We ran r²SCAN on tetragonal B7NP6 (#119) and found that its harmonic mean of the directional hole effective masses is 0.303 m₀. When orthorhombic Sr2CuAg3Te4 (strontium copper silver telluride) (#21) is calculated with GGA-PBEsol, the harmonic mean of the directional hole effective masses is 0.410 m₀, the Γ-point frequency of the computational cell's topmost phonon branch is 143.8 cm-1 and the SrAg2Te2–SrCu2Te2 mixing energy (I4/mmm endmembers as reference) is 15.90 meV per atom. We ran WC on rhombohedral InAlO3 (indium aluminum oxide) (#148) and found that its harmonic mean of the directional hole effective masses is 2.052 m₀. We ran HSE on tetragonal Mg4Bi2O (magnesium bismuth oxide) (#139) (remark: doubtful: the gap is so narrow that the bands may be inverted) and found that its harmonic mean of the directional hole effective masses is 0.258 m₀. We ran mBEEF on orthorhombic PbSn2SiO8 (#44) and found that its harmonic mean of the directional hole effective masses is 1.585 m₀. We ran GGA-PBEsol on TaRuP (F-43m) and found that its harmonic mean of the directional hole effective masses is 0.626 m₀, its polycrystalline shear modulus in the Voigt-Reuss-Hill approximation is 71.64 GPa, its Young's modulus (Voigt–Reuss–Hill average) is 194.2 GPa, its stiffness matrix element C11 is 291.3 GPa and its stiffness matrix element C12 is 190.3 GPa. We ran rSCAN on rocksalt sodium bromide (#225) (+2% strain applied along the [110] axis) and found that its harmonic mean of the directional hole effective masses is 1.067 m₀. We ran GGA-PBEsol on monoclinic Al2HfO5 (aluminum hafnium oxide) (#15) and found that its harmonic mean of the directional hole effective masses is 1.234 m₀, its polycrystalline shear modulus in the Voigt-Reuss-Hill approximation is 113.1 GPa, its Young's modulus (Voigt–Reuss–Hill average) is 286.9 GPa, its ν (Hill average) is 0.269 and its speed of sound (longitudinal, polycrystalline) is 7.487 km s⁻¹. We ran PBEsol+D3(BJ) on cubic Na2TeBr6 (#225) and found that its harmonic mean of the directional hole effective masses is 0.964 m₀. When monoclinic ordered CuIn0.5Al0.5O2 (#12) is calculated with DFT-LDA (remark: doubtful), the harmonic mean of the directional hole effective masses is 2.899 m₀. We ran GGA-PBEsol on ScSbCr2O6 (R3) (remark: not the ground state) and found that its harmonic mean of the directional hole effective masses is 3.308 m₀. When tetragonal RbLi2PSe4 (#121) is calculated with TASK, the harmonic mean of the directional hole effective masses is 1.938 m₀. When rhombohedral AuCrSe2 (gold chromium selenide) (#160) is calculated with r²SCAN (remark: doubtful: the gap is so narrow that the bands may be inverted), the harmonic mean of the directional hole effective masses is 0.344 m₀. When HfSn4Se10 (P-3m1) is calculated with TASK, the harmonic mean of the directional hole effective masses is 0.936 m₀. We ran GGA-PBEsol on tetragonal Mg3GeS4 (#121) and found that its harmonic mean of the directional hole effective masses is 0.871 m₀. When BaLi2Se2 (I4/mmm) is calculated with MVS, the harmonic mean of the directional hole effective masses is 0.704 m₀. We ran GGA-PBEsol on monoclinic CsFr2HF2 (#12) and found that its harmonic mean of the directional hole effective masses is 7.164 m₀, its polycrystalline shear modulus in the Voigt-Reuss-Hill approximation is 9.19 GPa, its Young's modulus (Voigt–Reuss–Hill average) is 23.61 GPa, its Γ-point frequency of the computational cell's topmost phonon branch is 672.5 cm-1, its Fr3HF2–Cs3HF2 mixing energy (P-3m1 endmembers as reference) is 1.926 meV per atom and its ν (Hill average) is 0.284. When cubic K2GeH6 (#225) is calculated with mBEEF, the harmonic mean of the directional hole effective masses is 1.139 m₀. When tetragonal YTaO4 (yttrium tantalate) (#125) is calculated with GGA-PBEsol (remark: doubtful), the harmonic mean of the directional hole effective masses is 3.994 m₀. We ran r²SCAN on cubic RbLi2As (rubidium lithium arsenide) (#225) and found that its harmonic mean of the directional hole effective masses is 0.308 m₀. We ran DFT-LDA on rhombohedral ordered In0.2Al0.8P0.6As0.4 (#160) and found that its harmonic mean of the directional hole effective masses is 0.311 m₀. We ran SCAN on GeSSe (P-3m1) (remark: doubtful: the gap is so narrow that the bands may be inverted) and found that its harmonic mean of the directional hole effective masses is 0.494 m₀. When monoclinic La2H2Te2SeS (#6) is calculated with WC (remark: doubtful), the harmonic mean of the directional hole effective masses is 0.888 m₀. We ran r²SCAN on tetragonal YSi2TaSe8 (#119) and found that its harmonic mean of the directional hole effective masses is 0.896 m₀.